DFT results

1. Au4Ag5In (100) surface in #12, 21.7 Å thick: hybrid DFT (HSE06) (remark: doubtful: the k-mesh, or the interpolation on it, may be too coarse) work function 4.36 eV
2. Sc2RhPd (110) surface in #123, 9.0 Å thick: hybrid DFT (HSE06) work function 3.83 eV
3. CoRh2Te4, (001)-oriented film, thickness ≈ 12 Å, indices referred to the ordered cell: DFT (PBEsol) work function 4.65 eV
4. orthorhombic MnNiGe (010) surface in #62, 5.4 Å thick: N12 work function 4.24 eV
5. Cs2TaBr6 (0001) surface in #164, 12.5 Å thick: WC work function 3.36 eV
6. Ti2TaCo3 (001) surface in #74, 5.9 Å thick: DFT (r2SCAN) work function 4.22 eV
7. CuO2Br (11-20) surface in #166, 7.9 Å thick: DFT (PBEsol) work function 5.76 eV
8. NbIr4Al5 (110) surface in #123, 6.3 Å thick: r²SCAN+SOC work function 4.83 eV
9. BaCaZnIn in F-43m, (110) surface, 11.1 Å film: DFT (PBEsol) work function 2.84 eV
10. Ti6MoCu (100) surface in #139, 10.7 Å thick: r²SCAN+SOC work function 4.11 eV
11. BaCaZn (110) surface in #123, 8.2 Å thick: r²SCAN+SOC work function 2.63 eV
12. Ir3Ga2Al (110) surface in #123, 8.5 Å thick: r²SCAN+SOC work function 5.08 eV
13. ordered Hf0.5Ti0.5N (001) surface in #141, 8.7 Å thick: DFT (r2SCAN) work function 2.14 eV
14. Ta2Co3Si (10-10) surface in #194, 8.3 Å thick: hybrid DFT (HSE06) work function 4.47 eV
15. Ti3W4 (0001) surface in #166, 19.0 Å thick: BEEF-vdW work function 4.68 eV
16. SrSn2Ge2, (11-20)-oriented film, roughly 10 angstroms thick, using the ordered phase's crystallographic axes, outermost tin atoms replaced by lead: hybrid DFT (HSE06) (remark: doubtful: this k-mesh is coarse for a metal) work function 3.67 eV
17. Ba5Ca in P-62m, (10-10) surface, 12.8 Å film: r²SCAN+SOC (remark: doubtful: the cells may differ in a second way, such as a distortion that only some of them made, so their differences needn't come from the stated change) work function 2.29 eV
18. V4AuCuC2 in P-6m2, (11-20) surface, 7.2 Å film: DFT (r2SCAN) work function 4.03 eV
19. Zr2Ta3Ge4 in P21/c, (100) surface, 13.0 Å film: MS-PBEl work function 4.42 eV
20. Sb2STe2, As substitutional on Te (site 1 of 4) in a sheet, substituted fraction x = 1/8: HLE16 (remark: doubtful) work function 6.91 eV
21. A15 tungsten (110) surface, 15.1 Å thick: r²SCAN+D3(BJ) work function 4.69 eV [lab value: W (phase not stated): work function = 5.25 eV (single crystal, (110) face, 298 K, cleaned by flashing to 2100 K, field emission electron beam)]
22. Pd6InBi2 (10-10) surface in #189, 6.5 Å thick: hybrid DFT (HSE06) work function 4.31 eV
23. Si2C in I-4m2, (100) surface, 8.1 Å film: DFT (LDA) work function 4.77 eV
24. Au8Sn (001) surface in #139, 8.2 Å thick: DFT (PBEsol) work function 5.02 eV
25. TaCo (110) surface in #63, 12.7 Å thick: HISS work function 4.09 eV
26. SrGaP (110) surface in #62, 7.7 Å thick: r²SCAN+rVV10 work function 3.13 eV
27. Ca2Rh (111) surface in #225, 15.7 Å thick: DFT (r2SCAN) work function 2.60 eV
28. Mn2Pd6Ag (100) surface in #12, 8.2 Å thick: hybrid DFT (HSE06) (remark: not the ground state) work function 4.29 eV
29. TiNb3CN3 (11-20) surface in #160, 4.6 Å thick: DFT (PBEsol) work function 3.90 eV
30. Sr2Pd (100) surface in #140, 7.4 Å thick: r²SCAN+D3(BJ)-ATM work function 2.51 eV
31. Mg2NiGa3 (010) surface in #63, 4.2 Å thick: DFT (PBEsol) work function 3.97 eV
32. NiFe (110) surface in #141, 9.9 Å thick: BEEF-vdW work function 4.33 eV